DFT results

| Compound | Symmetry | Case | observed | Method | Remark | Result |
|---|---|---|---|---|---|---|
| Al$_3$As$_2$Sb | I$\bar{4}$m2 | +0.75% (110) biaxial strain | - | GGA-PBEsol | without LO-TO splitting | top optical phonon 364 cm⁻¹ |
| D03 Fe3Ga | Fm-3m | - | - | TM | - | net moment 1.7 μB per atom |
| D03-ordered triiron aluminide | - | +2% (001) biaxial strain | unstrained Fe3Al (Fm-3m): saturation moment per atom = 1.3 μB | HSE12s | doubtful: the cells may be in different spin or electronic states, so their differences needn't come from the stated change | net moment 2.2 μB per atom |
| Ga$_5$Al$_3$As$_8$ | Amm2 | - | - | GGA-PBEsol | - | energy of formation -0.4 eV per atom |
| CsRbHOBr | P1 | on the lattice of CsRbHOCl | - | SCAN0 | - | calculated smallest direct gap 5.899 eV |
| VNO | I4$_1$md | - | - | r2SCAN+rVV10 | - | calculated smallest direct gap 0.813 eV |
| AgSbF$_6$ (silver hexafluoroantimonate) | R$\bar{3}$ | - | - | QSGW | - | calculated band gap 7.1 eV |
| NiCu$_4$ | I4/m | - | - | WC | - | energy of formation 0.0 eV per atom |
| Mg$_2$La$_3$Ga | Cmmm | - | - | HSE | - | calculated band gap 0.0 eV |
| Ca3EuSn8 | P-3m1 | - | - | PET-OMat-S (machine-learned potential) | - | shear modulus (Hill average) 14.55 GPa; Young's modulus (Hill average) 38.41 GPa; elastic constant C11 63.77 GPa; elastic constant C12 29.24 GPa; elastic constant C13 27.78 GPa; elastic constant C33 36.65 GPa |
| NaLi$_3$H$_4$ | Pm$\bar{3}$m | - | - | GGA-PBEsol | - | density 1.033 g/cm³; mean distance to the nearest neighbour 2.126 Å; lattice constant a 4.252 Å; mean distance from Li to its 6 nearest neighbours 2.126 Å; mean distance from Na to its 6 nearest neighbours 2.126 Å |
| InOF (indium oxyfluoride) | P2$_1$/c | at the lattice parameters of ScOF | - | GGA-PBEsol | without LO-TO splitting | top optical phonon 743 cm⁻¹ |
| KNaPbHgCl$_6$ | R3 | - | - | HSE | - | hole mass (harmonic mean over directions) 0.942 m_e; energy of mixing from K2PbHgCl6 and Na2PbHgCl6 in the R3 structure 4.933 meV/atom |
| Al$_2$P$_2$SeS$_5$ | Cm | - | - | HLE16 | doubtful | hole mass (harmonic mean over directions) 0.676 m_e |
| Ca$_8$N$_2$Bi$_2$TeSe | Amm2 | - | - | GGA-PBEsol | - | hole mass (harmonic mean over directions) 0.222 m_e; shear modulus (Hill average) 31.34 GPa; Young's modulus (Hill average) 77.24 GPa; Poisson's ratio (Hill average) 0.232; longitudinal speed of sound in a polycrystal 4.427 km/s |
| SrMgO2 | P4/nmm | - | - | GGA-PBEsol | - | lowest optical phonon at the zone centre (negative if imaginary) 53.92 cm⁻¹; mean electronic relative permittivity 3.682; long-wavelength refractive index (mean over directions) 1.919; birefringence (extraordinary less ordinary index) 0.071 |
| In$_3$Ga$_2$P$_3$Sb$_2$ | R3m | uniaxial strain ∥ [1$\bar{1}$00]: +3%, transverse dimensions constant | - | HSE | - | calculated band gap 0.0 eV |
| Zr4C2SbP | P-6m2 | - | - | GGA-PBEsol | - | energy of formation -1.0 eV per atom |
| Zn$_5$SSe$_3$Te | R3m | - | - | Stillinger-Weber (force field) | - | shear modulus (Hill average) 33.18 GPa; Young's modulus (Hill average) 87.54 GPa; elastic constant C11 144.7 GPa; elastic constant C12 66.92 GPa; elastic constant C13 50.04 GPa; elastic constant C33 113.0 GPa |
| LiAl2NbO6 | R3 | - | - | GW (G0W0@r2SCAN) | - | calculated band gap 5.8 eV |
| LiNaMoO4 | I-4 | - | - | GGA-PBEsol | - | static permittivity 5 |
| ZnSc$_2$O$_4$ spinel | - | - | - | r²SCAN | - | mean electron mass 0.47 electron masses |
| BaCuSnGe$_2$ | I4mm | - | - | GGA-PBEsol | - | density of states within about 0.2 eV of the Fermi level 0.272 states/eV per atom; Drude plasma energy (mean over directions) 5.142 eV; Drude plasma energy (in the basal plane) 6.023 eV; Drude plasma energy (along c) 2.605 eV; resistivity times mean free path, ρλ (mean over directions) 17.91 10⁻¹⁶ Ω m²; resistivity times mean free path, ρλ (in the basal plane) 13.37 10⁻¹⁶ Ω m² |
| In$_2$Al$_2$AsSb$_3$ | P$\bar{4}$m2 | - | - | GGA-PBEsol | - | elastic constant C13 39.14 GPa; elastic constant C33 74.71 GPa; elastic constant C44 33.57 GPa; Poisson's ratio (Hill average) 0.282; Vickers hardness (empirical estimate) 3.933 GPa; longitudinal speed of sound in a polycrystal 4.153 km/s |